Relaxed structures from a DFT study of SiCl2 adsorbed on Co/Si-terminated CoSi(100) precovered with 10.2 O per nm²

They can include metastable forms and reference structures, such as a clean host or a free molecule. Learned potentials proposed many of the starting structures, and made any amorphous part.

A slab (Cl2Co48O12Si49), relaxed in rev-vdW-DF2 with the first 48 atoms held:
111
Lattice="12.4992 0 0 -3.1248 9.3744 0 0 0 22.5" pbc="T T F"
Co 0 2.219 6
Co 6.25 2.219 6
Co 3.125 5.344 6
Co 9.374 5.344 6
Co 0 8.469 6
Co 6.25 8.469 6
Si 0.983 0 6.055
Si 7.232 0 6.055
Si 4.107 3.125 6.055
Si 10.357 3.125 6.055
Si 0.983 6.25 6.055
Si 7.232 6.25 6.055
Si 4.687 0.58 6.874
Si 10.937 0.58 6.874
Co 2.468 1.562 6.929
Co 8.718 1.562 6.929
Si 1.562 3.704 6.874
Si 7.812 3.704 6.874
Co -0.657 4.687 6.929
Co 5.593 4.687 6.929
Si -1.562 6.829 6.874
Si 4.687 6.829 6.874
Co 2.468 7.812 6.929
Co 8.718 7.812 6.929
Co 4.687 2.468 8.21
Co 10.937 2.468 8.21
Co 1.562 5.593 8.21
Co 7.812 5.593 8.21
Co -1.562 8.718 8.21
Co 4.687 8.718 8.21
Si 0.58 1.562 8.264
Si 6.829 1.562 8.264
Si 3.704 4.687 8.264
Si 9.954 4.687 8.264
Si 0.58 7.812 8.264
Si 6.829 7.812 8.264
Co 5.344 0 9.139
Co 11.594 0 9.139
Si 3.125 0.983 9.084
Si 9.374 0.983 9.084
Co 2.219 3.125 9.139
Co 8.469 3.125 9.139
Si 0 4.107 9.084
Si 6.25 4.107 9.084
Co -0.906 6.25 9.139
Co 5.344 6.25 9.139
Si 3.125 7.232 9.084
Si 9.374 7.232 9.084
Co 6.206 8.435 10.295
Co 0.008 2.233 10.43
Co 6.26 2.247 10.399
Co 3.163 5.387 10.412
Co 9.305 5.363 10.395
Co 0.036 8.527 10.444
Si 7.221 0.011 10.546
Si 4.099 3.129 10.521
Si 10.364 3.202 10.497
Si 0.958 6.304 10.465
Si -2.161 9.323 10.482
Si 7.15 6.212 10.7
Co 8.737 1.523 11.237
Si 4.686 6.925 11.177
Si 10.823 0.469 11.268
Si 4.694 0.642 11.318
Co 2.435 1.57 11.338
Si 1.584 3.728 11.323
Co -0.56 4.686 11.311
Si 7.93 3.641 11.366
Co 8.648 7.766 11.397
Co 2.492 7.864 11.376
Co 5.672 4.519 11.464
Si -1.784 6.651 11.649
Co 10.915 2.391 12.49
Co 1.694 5.652 12.501
Co 6.602 0.612 12.646
Co -1.571 8.727 12.585
Co 4.569 2.46 12.673
Co 5.828 8.731 12.694
Si 0.593 1.596 12.753
Co 9.994 4.684 12.769
Si 3.823 4.965 12.769
Co 7.813 5.384 12.83
Si 0.635 7.847 12.786
Co 5.527 6.387 13.072
Co 11.445 0.216 13.382
Si 3.767 7.807 13.352
Si 8.861 1.38 13.489
Co 2.473 3.376 13.467
Si 6.383 3.369 13.619
Co -0.523 6.074 13.608
Si -0.63 3.832 13.975
Si 7.324 7.513 14.023
O 7.424 2.033 14.059
O 0.72 2.753 14.115
O 1.072 8.855 14.093
Si 2.825 0.398 14.207
O 10.309 1.664 14.238
O 3.435 1.945 14.209
Si -2.195 8.136 14.642
Si 1.447 5.65 14.666
O 8.641 8.29 14.878
Si 9.944 5.074 14.995
Si 7.265 5.232 15.069
O 6.164 4.015 15.168
O -1.85 6.607 15.247
O 6.639 6.727 15.397
Cl 3.014 7.266 15.437
O 11.127 3.993 15.48
O -1.273 9.266 15.484
O 8.619 4.944 15.969
Cl 1.642 4.625 16.451

A slab (Cl2Co48O12Si49, net moment 5 μB), relaxed in rev-vdW-DF2 with the first 48 atoms held:
111
Lattice="12.4992 0 0 -3.1248 9.3744 0 0 0 22.5" pbc="T T F"
Co 0 2.219 6
Co 6.25 2.219 6
Co 3.125 5.344 6
Co 9.374 5.344 6
Co 0 8.469 6
Co 6.25 8.469 6
Si 0.983 0 6.055
Si 7.232 0 6.055
Si 4.107 3.125 6.055
Si 10.357 3.125 6.055
Si 0.983 6.25 6.055
Si 7.232 6.25 6.055
Si 4.687 0.58 6.874
Si 10.937 0.58 6.874
Co 2.468 1.562 6.929
Co 8.718 1.562 6.929
Si 1.562 3.704 6.874
Si 7.812 3.704 6.874
Co -0.657 4.687 6.929
Co 5.593 4.687 6.929
Si -1.562 6.829 6.874
Si 4.687 6.829 6.874
Co 2.468 7.812 6.929
Co 8.718 7.812 6.929
Co 4.687 2.468 8.21
Co 10.937 2.468 8.21
Co 1.562 5.593 8.21
Co 7.812 5.593 8.21
Co -1.562 8.718 8.21
Co 4.687 8.718 8.21
Si 0.58 1.562 8.264
Si 6.829 1.562 8.264
Si 3.704 4.687 8.264
Si 9.954 4.687 8.264
Si 0.58 7.812 8.264
Si 6.829 7.812 8.264
Co 5.344 0 9.139
Co 11.594 0 9.139
Si 3.125 0.983 9.084
Si 9.374 0.983 9.084
Co 2.219 3.125 9.139
Co 8.469 3.125 9.139
Si 0 4.107 9.084
Si 6.25 4.107 9.084
Co -0.906 6.25 9.139
Co 5.344 6.25 9.139
Si 3.125 7.232 9.084
Si 9.374 7.232 9.084
Co 6.207 8.438 10.298
Co 0.012 2.242 10.427
Co 6.261 2.244 10.403
Co 3.164 5.384 10.409
Co 9.307 5.363 10.391
Co 0.034 8.529 10.442
Si 4.101 3.131 10.519
Si 10.36 3.201 10.495
Si 0.957 6.299 10.466
Si -2.161 9.329 10.485
Si 7.216 0.006 10.553
Si 7.158 6.216 10.697
Co 8.724 1.519 11.247
Si 4.683 6.928 11.166
Si 10.821 0.464 11.272
Si 4.69 0.655 11.318
Co 2.438 1.575 11.339
Si 1.594 3.729 11.333
Co -0.555 4.671 11.322
Si 7.927 3.638 11.375
Co 5.675 4.531 11.439
Co 8.661 7.765 11.396
Co 2.488 7.866 11.37
Si -1.757 6.664 11.617
Co 10.926 2.388 12.478
Co 1.708 5.665 12.502
Co -1.558 8.733 12.588
Co 6.588 0.623 12.682
Co 4.576 2.494 12.674
Co 5.824 8.732 12.703
Si 0.603 1.604 12.758
Co 9.984 4.71 12.762
Si 3.84 4.958 12.761
Co 7.796 5.377 12.843
Si 0.645 7.857 12.786
Co 5.549 6.392 13.053
Si 3.766 7.773 13.344
Co 11.456 0.218 13.384
Si 8.854 1.398 13.498
Co 2.477 3.398 13.501
Co -0.513 6.081 13.606
Si 6.391 3.375 13.651
Si -0.632 3.828 13.973
Si 7.326 7.525 14.039
O 7.454 2.071 14.118
O 0.716 2.751 14.13
O 1.097 8.875 14.082
Si 2.844 0.412 14.211
O 10.318 1.667 14.225
O 3.447 1.958 14.229
Si -2.183 8.143 14.641
Si 1.448 5.631 14.661
O 8.653 8.297 14.883
Si 9.934 5.084 14.998
Si 7.258 5.248 15.092
O 6.148 4.04 15.191
O -1.844 6.611 15.243
O 6.648 6.749 15.418
Cl 3.043 7.278 15.428
O 11.114 3.996 15.471
O -1.253 9.266 15.484
O 8.617 4.958 15.984
Cl 1.655 4.634 16.46

A slab (Co48O12Si48, net moment 4 μB), relaxed in rev-vdW-DF2 with the first 48 atoms held:
108
Lattice="12.4992 0 0 -3.1248 9.3744 0 0 0 22.5" pbc="T T F"
Co 0 2.219 6
Co 6.25 2.219 6
Co 3.125 5.344 6
Co 9.374 5.344 6
Co 0 8.469 6
Co 6.25 8.469 6
Si 0.983 0 6.055
Si 7.232 0 6.055
Si 4.107 3.125 6.055
Si 10.357 3.125 6.055
Si 0.983 6.25 6.055
Si 7.232 6.25 6.055
Si 4.687 0.58 6.874
Si 10.937 0.58 6.874
Co 2.468 1.562 6.929
Co 8.718 1.562 6.929
Si 1.562 3.704 6.874
Si 7.812 3.704 6.874
Co -0.657 4.687 6.929
Co 5.593 4.687 6.929
Si -1.562 6.829 6.874
Si 4.687 6.829 6.874
Co 2.468 7.812 6.929
Co 8.718 7.812 6.929
Co 4.687 2.468 8.21
Co 10.937 2.468 8.21
Co 1.562 5.593 8.21
Co 7.812 5.593 8.21
Co -1.562 8.718 8.21
Co 4.687 8.718 8.21
Si 0.58 1.562 8.264
Si 6.829 1.562 8.264
Si 3.704 4.687 8.264
Si 9.954 4.687 8.264
Si 0.58 7.812 8.264
Si 6.829 7.812 8.264
Co 5.344 0 9.139
Co 11.594 0 9.139
Si 3.125 0.983 9.084
Si 9.374 0.983 9.084
Co 2.219 3.125 9.139
Co 8.469 3.125 9.139
Si 0 4.107 9.084
Si 6.25 4.107 9.084
Co -0.906 6.25 9.139
Co 5.344 6.25 9.139
Si 3.125 7.232 9.084
Si 9.374 7.232 9.084
Co 6.208 8.439 10.301
Co 0.022 2.242 10.431
Co 6.262 2.258 10.408
Co 3.147 5.398 10.441
Co 9.328 5.354 10.382
Co 0.028 8.501 10.425
Si 4.107 3.143 10.528
Si 10.355 3.171 10.488
Si 0.974 6.272 10.517
Si -2.161 9.352 10.49
Si 4.102 9.365 10.534
Si 7.186 6.232 10.61
Co 8.747 1.527 11.229
Si 10.839 0.518 11.281
Si 4.694 0.609 11.323
Co 2.47 1.563 11.311
Si 7.904 3.638 11.343
Si 1.596 3.714 11.291
Co -0.616 4.67 11.309
Si -1.699 6.821 11.343
Si 4.748 6.879 11.264
Co 2.488 7.843 11.405
Co 8.64 7.793 11.417
Co 5.616 4.598 11.474
Co 10.982 2.487 12.514
Co 6.644 0.637 12.617
Co 4.645 2.444 12.645
Co 1.488 5.509 12.619
Co -1.485 8.799 12.602
Co 7.776 5.408 12.738
Co 5.932 8.7 12.694
Si 0.639 1.557 12.758
Co 9.956 4.733 12.762
Si 3.714 5.002 12.821
Si 0.741 7.783 12.91
Co -0.888 6.307 13.306
Co 5.418 6.374 13.317
Si 3.819 7.91 13.332
Co 11.427 0.301 13.415
Co 2.539 3.247 13.382
Si 8.914 1.385 13.472
Si 6.438 3.373 13.613
Si -0.161 4.106 13.773
O 7.456 2.003 14.027
Si 7.459 7.479 13.95
O 0.836 2.709 14.089
O 10.316 1.791 14.241
O 3.574 1.897 14.205
Si 2.946 0.363 14.266
O 1.135 8.714 14.28
Si -2.139 8.216 14.658
O 8.697 8.337 14.854
Si 10.223 5.115 14.992
Si 7.5 5.171 15.014
O 6.346 4.005 15.176
O -0.916 4.215 15.302
O -1.761 6.704 15.275
O 6.833 6.656 15.342
O -1.233 9.341 15.512
O 8.869 4.858 15.903
